{"compound": "cubic Ba2PbThO6", "space_group": "Fm-3m", "method": "r²SCAN", "ρ_calc [g/cm³]": 7.77, "energy above the lowest-energy combination of other phases [meV/atom]": 52, "E_coh [eV atom⁻¹]": 5.75}
{"compound": "NiBrCl", "space_group": "Pmn21", "method": "r²SCAN", "mean atomic volume [Å³/atom]": 20.8}
{"compound": "hexagonal SrHgTl", "space_group": "P63mc", "method": "r²SCAN", "theoretical VBM–CBM gap [eV]": 0.00}
{"compound": "monoclinic Sr2CaWO6", "space_group": "P21/c", "method": "GGA-PBE", "ρ_calc [g/cm³]": 5.79, "energy above the lowest-energy combination of other phases [meV/atom]": -41, "E_coh [eV atom⁻¹]": 6.03}